Simulation summary

HSE06 run on zincblende Si0.5Ge0.5, Ir_Si defect, ordered alloy, lowest-energy configuration for each charge state (remark: not checked against measurements) finished: relaxation volume of the defect with charge 0 = -0.4 Å^3, lowest (most negative or least positive) strain derivative of the formation energy among defect orientations, (001) biaxial tension, q = 0 = -36 meV/%, maximum dE_f/dε over defect orientations for biaxial tensile strain in the (001) plane, charge state 0 = 22 meV/%, strain sensitivity of the defect formation energy under [110] uniaxial tensile stress, signed minimum over orientations (q = 0) = -59 meV/%, rate of change of the formation energy with uniaxial-stress tensile strain along [110], q = 0, highest value over orientations = 25 meV/%
scalar-relativistic r2SCAN run on neutral Sc atom interacting with a neutral Ag atom in vacuum, lowest electronic state found, unrestricted calculation (remark: spin-contaminated, so the true ground state's may differ) finished: number of unpaired electrons (n_α − n_β) at r = 0.6 Å = 2
RPBE on r2SCAN+rVV10 geometries run on one Ir atom on free-standing monolayer 1T-SnS2 with one S vacancy in the upper face (remark: not checked against measurements) finished: permeation barrier across the sheet, referenced to the lowest-energy site = 2.66 eV
LDA run on Gd-doped polar orthorhombic Hf0.5Zr0.5O2 (Pca2₁) with Gd on 12.5% of cation sites and charge-compensating vacancies on 3.12% of O sites, Hf14Zr14Gd4O62 SQS (one configuration), (001) film, in-plane strain -2% biaxial, single domain, long axis labelled 1, polarization axis labelled 3 with its sense taken from the fluorite parent (remark: not checked against measurements) finished: elastic stiffness C44 = 69 GPa, elastic stiffness C55 = 69 GPa, elastic stiffness C66 = 104 GPa
PBEsol on HSE06 geometries run on 4H-SiC [P63mc], B_Si defect, 4H polytype, charge 0, spin 1/2, on the hexagonal site of Si, about Cs symmetry, nucleus: C with 3 Si at 1.86 Å, with the most spin finished: carbon-13 contact hyperfine coupling = 53.6 MHz, ¹³C anisotropic hyperfine parameter b (A∥ = a + 2b) = 38.7 MHz, ∫(ρ↑ − ρ↓) dV over the atom's Voronoi cell = 0.430 electrons
rev-vdW-DF2 run on decomposition of surface-bound SiCl2OH to surface-bound SiCl2 and OH on silicon-terminated Mo3Si(110) finished: O-Si bond length in the transition state (breaking bond) = 2.45 Å, ν‡ (magnitude of the imaginary frequency, fixed slab) = 162 1/cm, transition-state net Bader charge of the adsorbate = -0.90 e, zero-point energy contribution to the forward activation barrier = -0.02 eV
rev-vdW-DF2 run on the reaction SiF3N(CH3)2* → SiF2N(CH3)2* + F* on Co/Si-terminated CoSi(100) (remark: not checked against measurements) finished: reaction energy for separately adsorbed reactants and products = -0.72 eV
optB88-vdW//rev-vdW-DF2 run on ring-opening step cyclo[CCCCHCHCH]* → CCHCHCHCC* on the Al-terminated Al3Ti(110) surface (remark: not checked against measurements) finished: reaction energy for separately adsorbed reactants and products = 0.53 eV
transition-state theory on r2SCAN+rVV10 run on hydrogenated amorphous silicon carbide (SiC:H) with 42% H (modelled as Si40C44H60), reaction Si-C + NH3 → Si-NH2 + H-C of one molecule with one Si-C bond, at one 1.91 Å bond picked for a low transition state and for a low product, with the attacked Si bonded to 1 H and 3 C, and the leaving C to 1 H and 3 Si at angles of 101°, 103° and 131° to the bond (remark: not checked against measurements; the glass is a bond-switching model; no tunnelling or back reaction) finished: log10 of the pre-exponential factor in s⁻¹ at 900 °C, including the zero-point contribution = 12.6
r2SCAN+rVV10 run on hydroxylated anatase TiO2(001) (4.7 nm⁻² terminal OH) with 4.7 nm⁻² adsorbed HF, reaction HF(g) → HF(surface, split or whole), 1.28 nm² surface cell (remark: not checked against measurements; a rebuilt layer, which a real surface needn't reach) finished: mean energy change of the reaction on going from zero to this coverage = -1.31 eV, incremental reaction energy, averaged from 3.1 per nm² up to this coverage = -1.34 eV
transition-state theory on PBE0-D3(BJ) run on gas-phase reaction Ta(NMe2)5 + H2O → Ta(NMe2)4(OH) + HNMe2 (remark: not checked against measurements; the reactants first form a complex; the barrier from the reactants' complex may be much higher) finished: log10 of the effective first-order rate constant in s⁻¹ for 100 Pa of coreactant at 200 °C = 2.7, log10 of the effective first-order rate constant in s⁻¹ for 100 Pa of coreactant at 300 °C = 2.6, log10 of the effective first-order rate constant in s⁻¹ for 100 Pa of coreactant at 400 °C = 2.5
LAK with a full core hole on r2SCAN geometries run on amorphous InGaZnO4 with a low mass density of 4.75 g cm⁻³, O atom (neighbours Zn at 1.87 Å (which has 3 O), Zn at 1.95 Å (4 O), Ga at 2.04 Å (3 O); 2.96 Å from the defect) at an O vacancy (charge 0; the missing O was bonded to 1 In and 2 Ga; nearest metals Ga at 1.5 Å, In at 1.9 Å, Ga at 2.7 Å, Zn at 3.2 Å and Zn at 3.3 Å) (remark: such values missed their lab check; a learned potential made the glass) finished: O K-edge XANES onset shift (same atom, with defect minus without) = -0.64 eV, shift in the center of gravity of the O K-edge absorption relative to the same atom without the defect = 0.08 eV
rev-vdW-DF2 run on an adlayer of atomic N on Si-terminated PtSi(011) (axes b < a < c), 1.58 nm² cell (remark: the surface itself rearranges; at best metastable in rev-vdW-DF2; lies above a mixture of thinner and denser layers in rev-vdW-DF2; may be far too high, as forms that rebuild the surface were set aside) finished: work function at a coverage of 2.5 per nm² = 5.67 eV, average Bader charge per adsorbate at a coverage of 2.5 nm⁻² = -1.90 e, work function at a coverage of 5.1 per nm² = 6.14 eV, average Bader charge per adsorbate at a coverage of 5.1 nm⁻² = -1.70 e, work function at a coverage of 6.3 per nm² = 5.95 eV, average Bader charge per adsorbate at a coverage of 6.3 nm⁻² = -1.74 e
PBEsol run on a single Ni adatom on bare β-Mo2N(001), unreacted with the surface (remark: the same calculation in r2SCAN+rVV10 missed its lab check) finished: −E_ads, relative to the free atom (positive for stable adsorption) = 4.86 eV
r2SCAN run on S substituting for Ti at the coincidence interface of C54 TiSi2(001) with Ti-terminated TiN(111), one solute atom in 1.38 nm², cells matched 7:19 at the surfaces, in-plane twist 4.2°, TiN strains -3.1% and -3.6%, abc setting ordered shortest to longest (remark: this method missed its lab check; an idealized interface, with no sites tried inside the TiN; may not be fully relaxed; the host has moments that may be an artifact; the interface was relaxed in a higher electronic state; the conductor would break within itself first) finished: Rice-Wang change in cleavage work per impurity atom (negative when embrittling), impurity left on the TiN side of the cleaved interface = -3.16 eV, change in work of separation per unit area, solute on the TiN fracture surface = -0.37 J/m2
r2SCAN+rVV10//rev-vdW-DF2 run on AlBr2* dissociation to AlBr* + Br* at the (111) surface of molybdenum (remark: the same calculation in rev-vdW-DF2 missed its lab check) finished: reaction barrier measured from the adsorbed reactant = 0.10 eV
HSE06 run on amorphous HfO2 on amorphous Al2O3, O atom (bonded to 1 Al at 1.84 Å and 3 Hf at 2.07 to 2.46 Å; 0.5 Å into the amorphous HfO2 from the interface) in a stack (remark: one small model of the interface) finished: ground-state IAO charge of O = -0.82 e
HSE06//r2SCAN+rVV10 run on hydroxylated β-Ga2O3(010), with 5.8 terminal OH and 5.8 bridging OH per nm², after adsorbing 5.8 HCl per nm², 1.37 nm² cell (remark: a rebuilt layer, which a real surface needn't reach) finished: modification-induced vacuum level shift, measured against the potential deep inside the slab = 0.30 eV
rev-vdW-DF2 run on single In dopant replacing a host atom 3.0 Å under the Ru(10-10) surface finished: In z-coordinate relative to the top atoms of the clean slab (positive towards vacuum) = -3.01 Å, off-centre displacement of the indium atom = 0.01 Å, nearest In–Ru separation = 2.72 Å, net charge on indium (Bader partitioning) = 0.56 e, largest atomic displacement in the host lattice = 0.12 Å
r2SCAN+rVV10 run on amorphous Si3N4 film surface with NH2 and NH site densities of 4.3 and 4.3 nm⁻², respectively, SnCl4 adsorbed, 1.16 nm² supercell (remark: one patch of a glass that a learned potential made; the slab has a lower form) finished: nearest-neighbor distance from the molecule's Sn to surface N = 2.27 Å, nearest-neighbor distance from the molecule's Cl to surface H = 2.48 Å, relative lengthening of the molecule's most elongated Sn-Cl bond upon adsorption = 6 %, net Bader charge of the adsorbed molecule = -0.33 e
rev-vdW-DF2 with HSE06 band edges run on ordered PbZr0.5Ti0.5O3 [R3m], Zn_i defect, chemical potentials referenced to the elemental phases (remark: a lower state may be missing; not checked against measurements) finished: E_form (E_F at midgap) = 1.04 eV, favored charge state for the Fermi level at the gap center = 2 e
PBEsol on rescaled r2SCAN geometries run on IrAl [Pm-3m], suspended (110)-oriented film, 1.06 nm in thickness,, thickness: 5 atomic layers, top-side adsorbate: ordered F at 7.9 atoms/nm², temperature: 300 K, transport direction: [001] (remark: not checked against measurements) finished: ballistic conductance per unit width = 9.37 G₀/nm, ballistic conductance per unit cross-sectional area = 0.687 ×10¹⁵ S/m², ballistic conductance per area normalized to the bulk value = 2.00, conductivity ratio σ/σ_bulk assuming equal, constant relaxation times = 1.84, ballistic conductance normalized to the clean-film value in the same crystallographic direction = 0.856
PBEsol (partly with r2SCAN force constants) + T-matrix and Boltzmann transport run on cubic BAs, Ta_i defect, +1 charge state, excluding phonon scattering by free carriers (remark: the same calculation in r2SCAN missed its lab check on dopants that give free carriers; from a small supercell, whose images affect the defect strongly) finished: k_L (300 K, defect conc. 1e17 cm⁻³) = 1200 W/m·K, κ_ph (T = 300 K, n_def = 1 × 10¹⁸ cm⁻³) = 860 W/m·K, lattice thermal conductivity (LTC) with 1 × 10^19 defects/cm^3 at T = 300 K = 275 W/m·K, lattice thermal conductivity at 300 K for a defect concentration of 1 × 10²⁰ cm⁻³ = 67.8 W/m·K
CCSD(T)//ωB97X-D3(BJ) run on gas-phase dissociation SiH3(OPh) → SiH3 + OPh (remark: not checked against measurements) finished: 0 K bond dissociation energy = 3.99 eV